Calculated properties

* YGd2KO4I2 [#123]: r²SCAN+rVV10 formation energy -3.07 eV per atom
* CdCu2GeTe2S2 [#5]: r2SCAN formation energy -0.35 eV per atom